Computed values

crystal & space group & functional & electronic density of states near the Fermi level (within about 0.4 eV) [states/eV per atom] & G$_{Hill}$ [GPa] & VRH Young's modulus [GPa] & single-crystal elastic constant C11 [GPa] & single-crystal elastic constant C12 [GPa] & single-crystal elastic constant C13 [GPa] \\
\hline
ZrSe & P6$_{3}$/mmc & DFT (r2SCAN) & 0.373 & 71.79 & 180.5 & 171.0 & 93.81 & 87.83 \\